A sheet of MoSeTe (space group P63mc) (2 layers) was studied in LDA, where its computed band gap equals 0.7 eV.